Calculated properties

## Rb3NbSe3Te (Cm), Cm order with 53% unlike pairs
HSE06 results
ΔE vs. R3m order: -0.001 meV per atom